Simulation summary

crystal	case	functional	height of C relative to the top atomic plane of the clean surface [Å]	C–Mo NN distance [Å]	net Bader charge of C [e]
C_ad on the (111) face of Mo	1.9 C atoms/nm², most stable site	rev-vdW-DF2	0.38	2.06	-1.14